Simulation summary

## gaseous WH3⁺, quintet, rearranged, cation of: tungsten trihydride
PBE0-D3(BJ)//ωB97X-D3(BJ) results
remark: the singlet is spin-contaminated, so the true gap may differ much; a ground state's spin is unsure
singlet–quintet electronic energy gap, E(singlet) − E(quintet): 0.60 eV

## gaseous W(NO)⁺, quintet, cation of: nitrosyltungsten
B2GP-PLYP-D3(BJ)//ωB97X-D3(BJ) results
remark: the singlet is spin-contaminated, so the true gap may differ much; a ground state's spin is unsure; spin-contaminated
singlet–quintet electronic energy gap, E(singlet) − E(quintet): -0.27 eV

## gaseous Nb(SH)2⁻, quintet, anion of: bis(sulfanyl)niobium
PBE0-D3(BJ)//ωB97X-D3(BJ) results
remark: the singlet is spin-contaminated, so the true gap may differ much; a ground state's spin is unsure
singlet–quintet electronic energy gap, E(singlet) − E(quintet): 0.62 eV

## gaseous RuH2Cl⁺, quintet, rearranged, cation of: chlorodihydridoruthenium
r²SCAN-D4//ωB97X-D3(BJ) results
remark: the singlet is spin-contaminated, so the true gap may differ much; a ground state's spin is unsure
singlet–quintet electronic energy gap, E(singlet) − E(quintet): 0.48 eV

## gaseous ReH3, name: rhenium trihydride
r²SCAN-D4//ωB97X-D3(BJ) results
remark: the singlet is spin-contaminated, so the true gap may differ much; a ground state's spin is unsure
singlet–quintet electronic energy gap, E(singlet) − E(quintet): 0.42 eV

## gaseous MoCp(CO)⁻, quintet, anion of: carbonyl(cyclopentadienyl)molybdenum
r²SCAN-D4//ωB97X-D3(BJ) results
remark: the singlet is spin-contaminated, so the true gap may differ much; a ground state's spin is unsure
singlet–quintet electronic energy gap, E(singlet) − E(quintet): 0.13 eV

## gaseous Nb(OEt), name: ethoxoniobium
ωB97M-V//ωB97X-D3(BJ) results
remark: the singlet is spin-contaminated, so the true gap may differ much
singlet–quintet electronic energy gap, E(singlet) − E(quintet): 0.61 eV

## gaseous RuF3Cl, name: chlorotrifluororuthenium
B2GP-PLYP-D3(BJ)//ωB97X-D3(BJ) results
remark: a ground state's spin is unsure
singlet–quintet electronic energy gap, E(singlet) − E(quintet): 0.33 eV
triplet energy relative to the quintet (without ZPE): 0.32 eV

## gaseous RuF3(NH2), name: amidotrifluororuthenium
ωB97M-V//ωB97X-D3(BJ) results
remark: a ground state's spin is unsure
singlet–quintet electronic energy gap, E(singlet) − E(quintet): -0.01 eV
triplet energy relative to the quintet (without ZPE): 0.10 eV

## gaseous MoCpH2⁻, quintet, anion of: (cyclopentadienyl)dihydridomolybdenum
r²SCAN-D4//ωB97X-D3(BJ) results
remark: the singlet is spin-contaminated, so the true gap may differ much
singlet–quintet electronic energy gap, E(singlet) − E(quintet): 0.45 eV

## gaseous RuMe⁺, quintet, cation of: methylruthenium
ωB97M-V//ωB97X-D3(BJ) results
remark: the singlet is spin-contaminated, so the true gap may differ much; a ground state's spin is unsure
singlet–quintet electronic energy gap, E(singlet) − E(quintet): 0.44 eV

## gaseous W(CO)(N2), name: carbonyl(dinitrogen)tungsten
ωB97M-V//ωB97X-D3(BJ) results
remark: the singlet is spin-contaminated, so the true gap may differ much; a ground state's spin is unsure
singlet–quintet electronic energy gap, E(singlet) − E(quintet): 0.38 eV

## gaseous RuF3(OH), name: trifluoro(hydroxo)ruthenium
ωB97M-V//ωB97X-D3(BJ) results
remark: a ground state's spin is unsure
singlet–quintet electronic energy gap, E(singlet) − E(quintet): 0.11 eV
triplet energy relative to the quintet (without ZPE): 0.22 eV

## gaseous RuMeCl, name: chloro(methyl)ruthenium
PBE0-D3(BJ)//ωB97X-D3(BJ) results
remark: the singlet is spin-contaminated, so the true gap may differ much; a ground state's spin is unsure
singlet–quintet electronic energy gap, E(singlet) − E(quintet): 0.55 eV

## gaseous FeF(CO)4⁺, quintet, cation of: tetracarbonylfluoroiron
ωB97M-V//ωB97X-D3(BJ) results
remark: a ground state's spin is unsure
singlet–quintet electronic energy gap, E(singlet) − E(quintet): 0.22 eV
triplet energy relative to the quintet (without ZPE): 0.38 eV

## gaseous RuOCl⁻, quintet, anion of: chlorooxoruthenium
PBE0-D3(BJ)//ωB97X-D3(BJ) results
remark: the singlet is spin-contaminated, so the true gap may differ much
singlet–quintet electronic energy gap, E(singlet) − E(quintet): 0.50 eV